{"compound": "tetragonal Sr2SnO4", "space_group": "#138", "system": "P replacing O (PO) (site 2 of 3), site fraction 1/16", "method": "mBEEF", "remark": "doubtful: it includes the strain energy of another functional's geometry", "substitution energy E_sub [eV]": 7.28}
{"compound": "cubic Rh3Sn", "space_group": "#221", "system": "Zn replacing Sn (ZnSn), doped with 11.1% zinc", "method": "DFT-PBEsol", "electronic DOS in a window of about ±0.4 eV centered on the Fermi energy [states/eV per atom]": 1.088}
{"compound": "V6Ni3Pt", "space_group": "Amm2", "method": "SOGGA", "remark": "doubtful: the cell and its end members may not have kept one structure", "energy relative to the composition-weighted average of V3Ni2 and V3Pt2 in their I4/mmm forms [meV atom⁻¹]": -3.552}
{"compound": "rock-salt CeO", "system": "(001) surface, 9.8 Å thick layer", "method": "DFT (LDA)", "electronic DOS in a window of about ±0.2 eV centered on the Fermi energy [states/eV per atom]": 2.667}
{"compound": "mitrofanovite Pt3Te4", "space_group": "R-3m", "system": "(11-20) surface, 10.0 Å film", "method": "DFT-PBEsol", "E_surf [J/m^2]": 1.02}
{"compound": "orthorhombic BaLa3In2", "space_group": "#26", "system": "Pb replacing In (PbIn) (10-fold site), site fraction 1/8", "method": "DFT-PBEsol", "substitution energy E_sub [eV]": -0.37}
{"compound": "triclinic Sr3Pd3Si", "space_group": "#2", "system": "neutral Pd monovacancy (VPd) (next to 3 Si), 28-atom supercell, referenced to the pure elements", "method": "DFT-PBEsol", "formation enthalpy [eV]": 2.06}
{"compound": "La3PdZn", "system": "(110) film, about 10 Å thick (on the ordered crystal's own axes), with Y for the outermost La", "method": "DFT-r2SCAN", "calculated band gap [eV]": 0.00}
{"compound": "orthorhombic CaMg2Rh", "space_group": "#62", "system": "Mn replacing Mg (MnMg), site fraction 1/16", "method": "HSE03", "electronic DOS in a window of about ±0.4 eV centered on the Fermi energy [states/eV per atom]": 0.418, "spin polarization near the Fermi level [%]": -1.62, "M_tot per cell [μB]": 4.542, "largest atomic spin magnetic moment [μB]": 4.356}
{"compound": "cubic MgLaCdIn", "space_group": "#216", "method": "PBE0", "average volume per atom [A^3/atom]": 26.2}
{"compound": "monoclinic BaSeP2O8", "space_group": "#12", "method": "DFT-HSE06", "average volume per atom [A^3/atom]": 14.0}
{"compound": "BaIr2Sn2", "system": "(010)-cut slab, thickness t ≈ 12 Å (ordered-cell indices), Ge substitution at the outermost Sn sites", "method": "SOGGA", "electronic DOS in a window of about ±0.2 eV centered on the Fermi energy [states/eV per atom]": 0.463}
{"compound": "hexagonal TiSe2", "space_group": "#194", "system": "2D form, 3 ML", "method": "LDA+SOC", "WF [eV]": 5.66}
{"compound": "monoclinic Ni5Co3Cu3", "space_group": "#8", "method": "EAM (force field)", "Hill shear modulus [GPa]": 74.68, "Young's modulus E in the Hill approximation [GPa]": 194.9, "Γ-point frequency of the computational cell's topmost phonon branch [cm⁻¹]": 294.2, "energy relative to the composition-weighted average of Ni5Cu6 and Ni5Co6 in their C2/m forms [meV atom⁻¹]": 8.181, "ν_H": 0.305, "isotropic aggregate V_P [km/s]": 5.466}
{"compound": "Ca2MnI6", "system": "Cu substituting for Mn in a sheet, 1 in 4", "method": "DFT-PBEsol", "remark": "doubtful: the moment doesn't fit the electron count, so bands are partly filled on this k-mesh", "calculated largest eigenvalue gap in the neighborhood of the Fermi level [eV]": 1.853, "calculated HOMO-LUMO energy gap ΔE_HL [eV]": 0.000}
{"compound": "CoAuSn2", "space_group": "P-3m1", "system": "Cu substituting for Au, 11.1% Cu", "method": "DFT-r2SCAN", "electronic DOS in a window of about ±0.4 eV centered on the Fermi energy [states/eV per atom]": 0.561}